First-principles data

When MgTi6S12 in C2/m is calculated with r2SCAN meta-GGA (remark: metallic, and in good metals electrons carry most of the heat), the B/G ratio is 1.48, the P-wave velocity VP is 5.37 km s⁻¹, the transverse speed of sound is 3.20 km s⁻¹, the vm is 3.54 km s⁻¹, the T_Debye is 391 K and the theoretical minimum κL is 0.90 W m-1 K-1.

We ran r2SCAN+U on Ba2CrF6 in Cmce and found that its absolute difference between majority- and minority-spin VBM energies is 4.56 eV and its opposite-spin conduction band edge above the CBM is 0.50 eV.

When Pt3Ag7 in Amm2 is calculated with r2SCAN meta-GGA, the mean interband ε″ (800–2500 nm) is 37.

When Hf4PTe5 in C2/m is calculated with r2SCAN+rVV10, the calculated Eg (with SOC) is 0.00 eV.

We ran r2SCAN+U on GaCrF4 in C2/c and found that its c-axis hole mass mh,c is 0.86 mₑ, its b-axis hole mass mh,b is 2.4 mₑ and its hole effective mass along a* is 22 mₑ.

We ran r2SCAN meta-GGA on YPt2Cu3 in P6/mmm and found that its ε2^inter(3 eV) is 12 and its ε2^inter(5 eV) is 6.1.

When LaPd2SbAs in P4/nmm is calculated with r2SCAN meta-GGA, the λ_dip (reflectance) is 690 nm and the reflectance at the dip is 42 %.

We ran r2SCAN meta-GGA on ScHfNb2C4 in R3m and found that its ε2^inter(3 eV) is 12 and its ε2^inter(5 eV) is 11.

When YMg4Co in Pmma is calculated with r2SCAN meta-GGA, the magnetic moment at the Y site is -0.11 μ_B and the magnetic moment at the Co site is 1.41 μ_B.

We ran r2SCAN shifted to the HSE06 gap on CdZn4S5 in P3m1 and found that its calculated absorption onset relative to the band gap is 0.27 eV, its absorption threshold for vertical transitions at α = 10 μm⁻¹ is 4.33 eV, its α at 589 nm (direct transitions only) is 0.00 per μm and its limiting efficiency of a 0.5-micrometre-thick solar cell based on the direct absorption spectrum is 7.8 %.

We ran r2SCAN+rVV10 shifted to the HSE06 gap on Cs3OCl in Pnma and found that its RI (long-wavelength limit) is 1.80, its electronic dielectric constant is 3.25, its real refractive index (589 nm) is 1.86, its long-wavelength refractive-index anisotropy is 0.028, its birefringence at 589 nm is 0.035 and its Abbe number (νd) is 19.

We ran r2SCAN+rVV10 on Cs2AgPdBr5 in P4/mmm and found that its basal-plane hole effective mass is 0.33 mₑ and its c-axis hole mass mh,c is 0.69 mₑ.

When MnIr2 in Cm is calculated with r2SCAN meta-GGA, the elastic tensor component C44 is 138 GPa, the elastic tensor component C55 is 140 GPa, the elastic tensor component C66 is 115 GPa, the elastic tensor component C15 is -26.3 GPa, the elastic tensor component C25 is 10.0 GPa and the elastic tensor component C35 is 19.5 GPa.

We ran r2SCAN+rVV10 shifted to the HSE06 gap on C34H26 in P-1 and found that its RI (long-wavelength limit) is 1.89, its electronic dielectric constant is 3.57, its real refractive index (589 nm) is 2.02, its long-wavelength refractive-index anisotropy is 0.432, its birefringence at 589 nm is 0.614 and its Abbe number (νd) is 6.8.

We ran r2SCAN+U on MnVF4 in P2_1/c and found that its mean Bader basin volume V_Bader of Mn is 10.1 Å^3, its mean Bader basin volume V_Bader of V is 10.6 Å^3 and its mean Bader basin volume V_Bader of F is 14.1 Å^3.

We ran r2SCAN+rVV10 on InIr4Te8 in F-43m and found that its lightness (L*) is 69, its color coordinate a* is -2, its CIE 1976 b* coordinate is -1 and its metric chroma C*ab is 2.

We ran r2SCAN meta-GGA on Ba2AgZn3Ge4 in P-4m2 and found that its intraband plasma frequency is 3.80 eV, its rms electron group velocity at EF is 6.60 ×10⁵ m/s, its ρ0λ product is 23.9 ×10⁻¹⁶ Ω m², its minimum plasma frequency is 3.07 eV, its maximum plasma energy ħω_p is 4.12 eV and its figure of merit ρλ along the optimal transport axis is 20.3 ×10⁻¹⁶ Ω m².

We ran r2SCAN meta-GGA on Ca2AuGa2 in C2/m and found that its ε2^inter(0.5 eV) is 76, its ε2^inter(0.75 eV) is 40, its ε2^inter(1 eV) is 29, its ε2^inter(1.25 eV) is 19, its ε2^inter(1.5 eV) is 17 and its ε2^inter(2 eV) is 15.

When WMoS4 in Amm2 is calculated with r2SCAN+rVV10, the main component Vzz of the EFG tensor at W is -18.9 ×10²¹ V/m², the quadrupole asymmetry parameter for tungsten is 0.03, the main component Vzz of the EFG tensor at Mo is -7.07 ×10²¹ V/m², the quadrupole asymmetry parameter for molybdenum is 0.18, the magnitude of the Mo quadrupole coupling constant is 3.76 MHz and the highest zero-field quadrupole resonance frequency of the Mo nuclei is 1.12 MHz.

When BaAu2SnS4 in C2221 is calculated with HSE06 hybrid DFT, the calculated energy band gap is 1.48 eV.

When EuRu2P2 in I4/mmm is calculated with r2SCAN meta-GGA, the PDOS(EF) of europium 5d orbitals per eV per atom of Eu is 0.24, the PDOS(EF) of europium 4f orbitals per eV per atom of Eu is 0.53, the PDOS(EF) of ruthenium 4d orbitals per eV per atom of Ru is 0.37 and the PDOS(EF) of phosphorus 3p orbitals per eV per atom of P is 0.21.

When LaAuGa in Pnma is calculated with r2SCAN meta-GGA, the lightness (L*) is 78, the color coordinate a* is -4, the CIE 1976 b* coordinate is 4 and the metric chroma C*ab is 6.

We ran r2SCAN+rVV10 on NaAuUTe3 in Cmcm and found that its ΔE to next VB (same spin) is 0.00 eV.

When Rb2Li14Hf3O14 in Immm is calculated with r2SCAN shifted to the HSE06 gap, the absorption threshold for vertical transitions at α = 1 μm⁻¹ is 6.55 eV, the calculated absorption onset relative to the band gap is 0.18 eV, the absorption threshold for vertical transitions at α = 10 μm⁻¹ is 7.11 eV, the α at 589 nm (direct transitions only) is 0.00 per μm and the limiting efficiency of a 0.5-micrometre-thick solar cell based on the direct absorption spectrum is 0.0 %.